Calculated properties

Compound & Symmetry & Theory & Remark & Formation energy from the elements [eV atom⁻¹] \\
\hline
tetragonal indium tin sulfide In$_{2}$SnS & I$\bar{4}$2d, no. 122 & r²SCAN+rVV10 & - & -0.32 \\
Ag3NbSe2Te2 & Cmm2 & SevenNet-0 (machine-learned potential) & - & -0.34 \\
MgSm2Y & P4mm & PET-OMat-S (machine-learned potential) & - & -0.04 \\
trigonal YScCSe & P$\bar{3}$m1, no. 164 & PBEsol & - & -1.20 \\
GaSc4N5 & I-4 & PBEsol & - & -1.43 \\
orthorhombic silver aluminum boride AgAlB$_{4}$ & Immm, no. 71 & PBEsol & - & 0.27 \\
rhombohedral PRhF$_{6}$ & R$\bar{3}$, no. 148 & N12 & doubtful: it includes the strain energy of another functional's geometry & -1.97 \\
monoclinic Ge$_{6}$S$_{3}$Se$_{2}$Te & C2/m, no. 12 & HSE06 & doubtful: it includes the strain energy of another functional's geometry & -0.12 \\